DFT (PBEsol) gives LuInGa2O6 [R3] (+1.6% biaxial strain in the (0001) plane) (remark: doubtful) a directionally averaged hole effective mass (harmonic mean) of 2.165 m₀.
r²SCAN+rVV10 predicts that Al5As2P2Sb [I-4m2, No. 119] (remark: doubtful) has a directionally averaged hole effective mass (harmonic mean) of 0.399 m₀.
DFT (PBE) predicts that Pb2SnHfO6 [R3m] (remark: doubtful) has a directionally averaged hole effective mass (harmonic mean) of 1.797 m₀.
DFT (PBEsol) predicts that O6SnSrTi2 [P4mm, No. 99] (remark: doubtful) has a directionally averaged hole effective mass (harmonic mean) of 0.733 m₀.
vdW-DF gives AsIMg2 [R3m, No. 160] a directionally averaged hole effective mass (harmonic mean) of 0.356 m₀, a modulus of rigidity (Hill average) of 7.66 GPa, a VRH-averaged elastic modulus E of 20.69 GPa, an elastic constant C11 of 52.84 GPa and an elastic constant C12 of 25.54 GPa.
r2SCAN meta-GGA predicts that Cd3SeTe3Zn [R3m, No. 160] (at 1 GPa) has a directionally averaged hole effective mass (harmonic mean) of 0.243 m₀.
rev-vdW-DF2 gives S [P3_221, No. 154] a directionally averaged hole effective mass (harmonic mean) of 1.530 m₀.
DFT (PBEsol) gives Hf3O8Zr [Amm2, No. 38] (ε_[100] = +1.6%, uniaxial) (remark: doubtful) a directionally averaged hole effective mass (harmonic mean) of 1.153 m₀.
DFT-LDA gives monoclinic GaInO3 [C2/m, No. 12] (-0.8% (001) biaxial strain) (remark: doubtful) a directionally averaged hole effective mass (harmonic mean) of 3.485 m₀.
DFT (PBEsol) gives AlGaIn3P5 [Imm2, No. 44] ([100]–[010] shear strain: +1.8%) a directionally averaged hole effective mass (harmonic mean) of 0.192 m₀, a ΔE vs. the undeformed cell of 0.600 meV per atom and a shearing stress of 0.458 GPa.
PBE+D3(BJ) predicts that Cd2Cl3P3Zr2 [C2/m, No. 12] (remark: doubtful) has a directionally averaged hole effective mass (harmonic mean) of 1.090 m₀.
DFT (PBE) predicts that antiperovskite ClNa3O (in the unit cell of Na3OBr) (remark: doubtful) has a directionally averaged hole effective mass (harmonic mean) of 1.788 m₀.
DFT (PBE) gives INaO6Sr2 [Fm-3m, No. 225] (remark: doubtful) a directionally averaged hole effective mass (harmonic mean) of 1.438 m₀.
DFT (PBE) gives B2MgO6Sr2 [C2/m, No. 12] (+1.5% (010) biaxial strain, out-of-plane dimension fixed) (remark: doubtful) a directionally averaged hole effective mass (harmonic mean) of 2.551 m₀.
r²SCAN+D3(BJ) predicts that BiKO2 [R-3m, No. 166] has a directionally averaged hole effective mass (harmonic mean) of 2.056 m₀.
r²SCAN+D3(BJ) predicts that antifluorite Li2Te [Fm-3m] (at 1.5 GPa) has a directionally averaged hole effective mass (harmonic mean) of 0.470 m₀.